Simulation summary

According to HSE06+D3, Se2S (C2, monoclinic) (remark: without LO-TO splitting) has an ω_max(Γ) of 373 cm-1.
According to PET-MAD-S 1.6 (machine-learned potential), Ca3Cd2Al (P4/mmm, tetragonal) has a C44 of 34.49 GPa, a polycrystalline Poisson's ratio ν (Hill average) of 0.249, a longitudinal wave velocity of the polycrystalline aggregate of 4.090 km s⁻¹, a speed of sound (shear waves, polycrystal) of 2.365 km s⁻¹ and a Debye temperature from elastic wave velocities of 260.4 K.
At the r2SCAN level, IrPTe (P213) (remark: without LO-TO splitting) shows an ω_max(Γ) of 384 cm-1.
According to WC, TaNi2Si2 (Fmmm, orthorhombic) has a volume per atom of 12.7 Å^3/atom.
At the PET-MAD-S 1.6 (machine-learned potential) level, Mg2Ir3Zn3 (Amm2, orthorhombic) shows a volume per atom of 14.8 Å^3/atom.
According to PET-MAD-S 1.6 (machine-learned potential), pseudobrookite-type magnesium dititanate has an average lattice thermal conductivity at 300 K of 7.788 W/(m K) and a directionally averaged lattice thermal conductivity at 300 K without isotope scattering of 7.820 W/(m K).
At the r2SCAN level, Ir5Ni (P4/mmm, tetragonal) shows a density of states N(E) averaged over approximately EF ± 0.2 eV of 0.954 states/eV per atom.
According to HSE06, HfW2N2 (Immm, orthorhombic) has a ΔEf of -0.51 eV per atom.
According to PBEsol, GeCu2O4 (C2/c, monoclinic) (uniaxial strain ε = -1.2% along [100]) has a volume per atom of 11.0 Å^3/atom.
According to r2SCAN+D3(BJ)-ATM, RbKNaTaSe4 (I-4) has an electron effective mass of 1.14 m0.
According to PBEsol, CdAlInGeSbAs3 (P1, triclinic) has a speed of sound (shear waves, polycrystal) of 2.307 km s⁻¹ and a Debye temperature from elastic wave velocities of 256.9 K.
According to LDA, Y2S2Te (P-3m1, trigonal) has an electron effective mass of 0.59 m0.